Computed values

infinite-layer SrCuO2 (P4/mmm), Mo substituting for Sr, 1 in 8 / HSE06 (remark: doubtful: it includes the strain energy of another functional's geometry) / substitutional energy: 2.30 eV
Sc8GeAs5 (I-4), Sb_As defect (site 1 of 2), 1 of 10 replaced / r2SCAN+rVV10 / electronic density of states near the Fermi level (within about 0.4 eV): 0.839 states/eV per atom
ScHf2Rh4Zn (R-3m), (10-10) surface plane, 5.2-Å-thick slab / r2SCAN / average nearest-neighbour interatomic distance: 2.566 Å / slab thickness between the outermost nuclei: 3.898 Å / shortest interatomic distance: 2.469 Å
LaZrNi8B2 (P6/mmm) / rMS-RPBEl / electronic density of states near the Fermi level (within about 0.4 eV): 0.593 states/eV per atom
gold (I4/mmm) / r2SCAN / unit-cell edge length a: 2.907 Å / lattice constant c: 4.152 Å
Ga4P2AsSb (P2221), Sn_As defect, 1 of 4 replaced / PBEsol (remark: doubtful) / total magnetization of the cell: 0.155 μB / highest spin moment of any atom: 0.023 μB
VGeSb, slab model of the (100) surface, ~7 Å thick, indexed on the ordered crystal's axes / HSE06 / calculated energy gap: 0.00 eV
Zn2CuAg (Imma) / HSE06 / calculated energy gap: 0.00 eV
disilver trioxide (Fdd2), Sc_Ag defect, 1 of 12 replaced / PET-MAD-S 1.6 (machine-learned potential) / substitutional energy: -9.10 eV
BaSrMgSi2O7 (P21) / HSE06 / mixing energy relative to Ba2MgSi2O7 and Sr2MgSi2O7 in the P-421m structure: 1.672 meV atom⁻¹
NaSr4Ta3O12 (Im-3m) / PBEsol / enthalpy of formation: -2.93 eV atom⁻¹
InGa2As3 (P1) / r2SCAN / calculated widest band gap in the vicinity of the Fermi level: 0.566 eV / calculated HOMO-LUMO gap: 0.566 eV
Tl2ZnF4 (I4/mmm), (001) surface, 13.8 Å film / HSE06 / EA: 1.68 eV
K2TaRuO6 (Fm-3m), Nb_Ta defect, 1 of 4 replaced / TM (remark: not the ground state; doubtful) / electronic density of states near the Fermi level (within about 0.4 eV): 0.327 states/eV per atom / spin polarisation of the electronic states near the Fermi level: 7.12 % / total magnetization of the cell: 2.606 μB / highest spin moment of any atom: 1.465 μB
Fe4Rh5Zn (P4/mmm), (110) surface plane, 6.3-Å-thick slab / HSEsol / calculated energy gap: 0.00 eV
Mn3FePt2Ni6 (Pmm2) / mBEEF / electronic density of states near the Fermi level (within about 0.4 eV): 0.558 states/eV per atom / spin polarisation of the electronic states near the Fermi level: -20.97 % / highest spin moment of any atom: 3.778 μB
InGa2AlAs4 (Pm), V_Al (q = 0) defect, 32-atom cell, chemical potentials of the pure elements / PET-OMat-S (machine-learned potential) / formation enthalpy: 3.22 eV
CaNiPd3Ga6 (P-6m2) / PET-OMat-S (machine-learned potential) / enthalpy of formation: -0.56 eV atom⁻¹
MgTiCu4 (P4/mmm), Ti_Mg (q = 0) defect, 24-atom cell, chemical potentials of the pure elements / MACE-MPA-0 (machine-learned potential) / formation enthalpy: -0.09 eV
Tl2PtCl4Br2 (I4/mmm), (101) surface, 22.8 Å film / HISS / calculated energy gap: 3.06 eV
Sr2Pd2Ag (P4/mbm), (100) surface, 7.4 Å film / LDA / E_vac − E_F: 2.79 eV
ScZrS (P4/nmm), In_Sc defect, 1 of 8 replaced / HISS / electronic density of states near the Fermi level (within about 0.4 eV): 0.511 states/eV per atom
BaAg3Sn (I4mm) / r2SCAN / calculated energy gap: 0.00 eV
distrontium stannate (P42/ncm), vanadium at the Sn position, 1 of 4 replaced / TM / total magnetization of the cell: 1 μB / highest spin moment of any atom: 0.926 μB